Simulation summary

otherwise H-covered diamond(110), reaction SiH3* → SiH2* + H* (decomposition of an adsorbed fragment; the group's H moves to a surface C atom that is bonded to its site) at two bonded surface atoms (C-SiH3 and bare C), 1.07 nm² cell
functional: HSE06-D3(BJ)//r2SCAN+rVV10
remark: its k-points omit Γ, so the gap may be too wide; the reference surface relaxed to a lower form
calculated gap of the thin slab with its surface states (before the step): 2.94 eV
highest occupied level of the slab (before the step, relative to vacuum): -4.35 eV
lowest unoccupied level of the slab (before the step, relative to vacuum): -1.41 eV
calculated gap of the thin slab with its surface states (at the transition state): 2.17 eV
calculated gap of the thin slab with its surface states (with the products adsorbed): 2.65 eV

Si0.5Ge0.5(100)-(2×1), with one F on each dimer atom, etch step (*Ge)(*Si)GeF2 + F2(g) → (*Si)GeF3 + *GeF (F2 breaking the Ge-Ge back bond; once the site has reacted with 1 F2), at the Ge that starts bonded to F at 1.72, F at 1.78, Si at 2.40 and Ge at 2.43 Å, whose 2.43 Å bond breaks, 1.22 nm² cell
functional: r2SCAN+rVV10
remark: its k-points omit Γ, so the gap may be too wide; one random arrangement of the alloy
calculated gap of the thin slab with its surface states (before the step): 1.49 eV
calculated gap of the thin slab with its surface states (after the step, with any gaseous product gone): 1.65 eV

AlN(10-10) with each surface Al terminated by one F and each surface N by one H, etch step *Al + *NH2 + HCl(g) → *Al-Cl + NH3(g) (HCl turning NH2 into NH3; once the site has reacted with 1 HCl), supercell cross-section 0.93 nm²
functional: r2SCAN+rVV10
remark: includes the relief of any strain from the step before
calculated gap of the thin slab with its surface states (after the step, with any gaseous product gone): 5.03 eV

Ge(111) surface with each topmost Ge atom bonded to one H atom, etch step (*Ge)SiH(OH)2 + HCl(g) → *GeH + SiHCl(OH)2(g) (HCl breaking the last Si-Ge back bond), supercell cross-section 1.25 nm²
functional: HSE06-D3(BJ)//r2SCAN+rVV10
remark: its k-points omit Γ, so the gap may be too wide
calculated gap of the thin slab with its surface states (before the step): 1.82 eV
highest occupied level of the slab (before the step, relative to vacuum): -5.21 eV
lowest unoccupied level of the slab (before the step, relative to vacuum): -3.40 eV
calculated gap of the thin slab with its surface states (at the transition state): 1.83 eV
calculated gap of the thin slab with its surface states (after the step, with any gaseous product gone): 1.82 eV
highest occupied level of the slab (after the step, with any gaseous product gone, relative to vacuum): -4.87 eV

OH-terminated α-cristobalite SiO2(101) with 4.9 OH nm⁻² as single silanols, reaction Sn-O-H* + SiMe3(NMe2) → Sn-O-SiMe3* + HNMe2 (next cycle's ligand exchange; following O-H* + SnCl4 → O-SnCl3* + HCl and then O-SnCl3* + H2O → O-SnCl2(OH)* + HCl and then O-SnCl2(OH)* + H2O → O-SnCl(OH)2* + HCl and then O-SnCl(OH)2* + H2O → O-Sn(OH)3* + HCl; the grafted Sn is bonded to one O and one OH of the surface), slab area 1.63 nm² per cell
functional: HSE06-D3(BJ)//r2SCAN+rVV10
remark: the reference surface relaxed to a lower form; the saddle covers only a later part of the step; the starting fragment isn't quite the equation's
calculated gap of the thin slab with its surface states (at the transition state): 5.01 eV

hydroxylated α-Al2O3(0001) (15.3 bridging OH nm⁻²), reaction O-H* + SiF4 → O-SiF3* + HF (first ligand exchange), slab area 1.37 nm² per cell
functional: HSE06-D3(BJ)//r2SCAN+rVV10
calculated gap of the thin slab with its surface states (before the step): 5.65 eV
highest occupied level of the slab (before the step, relative to vacuum): -6.32 eV
lowest unoccupied level of the slab (before the step, relative to vacuum): -0.67 eV
calculated gap of the thin slab with its surface states (after the step, with any gaseous product gone): 6.09 eV
highest occupied level of the slab (after the step, with any gaseous product gone, relative to vacuum): -7.03 eV
lowest unoccupied level of the slab (after the step, with any gaseous product gone, relative to vacuum): -0.94 eV

Si(110), with one H on each top Si atom, etch step (*Si)(*SiH)2Si• + CF4(g) → (*Si)(*SiH)2SiF + CF3(g) (the dangling bond taking F from CF4), 1.25 nm² cell
functional: HSE06-D3(BJ)//r2SCAN+rVV10
remark: its k-points omit Γ, so the gap may be too wide
calculated gap of the thin slab with its surface states (before the step): 1.57 eV
highest occupied level of the slab (before the step, relative to vacuum): -5.28 eV
lowest unoccupied level of the slab (before the step, relative to vacuum): -3.71 eV
calculated gap of the thin slab with its surface states (at the transition state): 1.32 eV
calculated gap of the thin slab with its surface states (after the step, with any gaseous product gone): 2.51 eV
highest occupied level of the slab (after the step, with any gaseous product gone, relative to vacuum): -5.69 eV

bare (100) surface of MgO, etch step SF4(g) → F (on 1 Mg) + SF3 (on 2 Mg and 1 O), with the surface's Mg-O parted (SF4 breaking its S-F bond), supercell cross-section 1.41 nm²
functional: HSE06-D3(BJ)//r2SCAN+rVV10
calculated gap of the thin slab with its surface states (before the step): 4.87 eV
highest occupied level of the slab (before the step, relative to vacuum): -6.11 eV
lowest unoccupied level of the slab (before the step, relative to vacuum): -1.24 eV
calculated gap of the thin slab with its surface states (with the products adsorbed): 4.82 eV

bare monoclinic ZrO2(-111), etch step Br2(g) → Br (on 1 O) + Br (on 1 Zr) (Br2 breaking its Br-Br bond), 1.33 nm² cell
functional: HSE06-D3(BJ)//r2SCAN+rVV10
calculated gap of the thin slab with its surface states (before the step): 5.25 eV
highest occupied level of the slab (before the step, relative to vacuum): -7.57 eV
lowest unoccupied level of the slab (before the step, relative to vacuum): -2.32 eV
calculated gap of the thin slab with its surface states (at the transition state): 3.39 eV
calculated gap of the thin slab with its surface states (with the products adsorbed): 3.37 eV

bare β-Ga2O3(010), etch step SF4(g) → F (on 2 Ga) + SF3 (on 1 O) (SF4 breaking its S-F bond), 1.37 nm² cell
functional: HSE06-D3(BJ)//r2SCAN+rVV10
remark: the surface is metastable, as it has a lower form
calculated gap of the thin slab with its surface states (before the step): 3.06 eV
highest occupied level of the slab (before the step, relative to vacuum): -7.21 eV
lowest unoccupied level of the slab (before the step, relative to vacuum): -4.16 eV
calculated gap of the thin slab with its surface states (with the products adsorbed): 3.08 eV

clean mixed-dimer GaP(001)-2×4, reaction Si2H6(g) → SiH3* + SiH3* (dissociative adsorption; SiH3 goes to the Ga atom and SiH3 to the P atom) at the two atoms of one dimer (bare Ga and bare P), slab area 2.36 nm² per cell
functional: HSE06-D3(BJ)//r2SCAN+rVV10
remark: its k-points omit Γ, so the gap may be too wide
calculated gap of the thin slab with its surface states (before the step): 1.94 eV
highest occupied level of the slab (before the step, relative to vacuum): -5.05 eV
lowest unoccupied level of the slab (before the step, relative to vacuum): -3.12 eV
calculated gap of the thin slab with its surface states (at the transition state): 1.54 eV

bare (110) surface of GaAs, etch step (*As)2(*AsBr)GaBr → the surface without it + GaBr(g) (GaBr leaving; once the site has reacted with 1 Br2), supercell cross-section 1.35 nm²
functional: HSE06-D3(BJ)//r2SCAN+rVV10
remark: a structure isn't fully relaxed; it's only for a move to another site; its electronic state is in doubt; its k-points omit Γ, so the gap may be too wide; the saddle may be that of another motion
calculated gap of the thin slab with its surface states (at the transition state): 0.42 eV